Calculated properties

ωB97M-V//ωB97X-D3(BJ) run on gas-phase dissociation SeH(tBu)⁻ (in loosely held pieces) → Se(tBu) + H⁻ (remark: not checked against measurements; the ion is at best metastable) finished: energy of dissociation at 0 K = 2.28 eV
ωB97M-V//ωB97X-D3(BJ) run on gas-phase dissociation Te(vinyl)Cl⁺ → TeCl + C2H3⁺ (remark: not checked against measurements) finished: energy of dissociation at 0 K = 2.82 eV
ωB97M-V//ωB97X-D3(BJ) run on gas-phase dissociation SiH(NHtBu)⁻ → Si(NHtBu)⁻ + H (remark: not checked against measurements; a ground state's spin is unsure; more diffuse functions might bind the anion more; the ion is at best metastable) finished: energy of dissociation at 0 K = 3.19 eV
ωB97M-V//ωB97X-D3(BJ) run on gas-phase dissociation Si(vinyl)F⁻ → SiF + C2H3⁻ (remark: not checked against measurements) finished: energy of dissociation at 0 K = 3.65 eV
ωB97M-V//ωB97X-D3(BJ) run on the gas-phase dissociation Mg(SiH3)Cl⁺ → Mg(SiH3) + Cl⁺ (remark: not checked against measurements) finished: energy of dissociation at 0 K = 8.82 eV
ωB97M-V//ωB97X-D3(BJ) run on dissociation of rearranged CH₂FCH₂⁺ into C₂H₄ and F⁺ in the gas phase, parent molecule: 2-fluoroethyl radical (remark: not checked against measurements) finished: energy of dissociation at 0 K = 11.85 eV
ωB97M-V//ωB97X-D3(BJ) run on gas-phase dissociation RhCp(CO)2⁺ → RhCp(CO)⁺ + CO (remark: not checked against measurements; far from the other functionals) finished: energy of dissociation at 0 K = 1.59 eV
ωB97M-V//ωB97X-D3(BJ) run on gas-phase dissociation OsMe3⁻ → OsMe2⁻ + CH3 (remark: not checked against measurements) finished: energy of dissociation at 0 K = 2.17 eV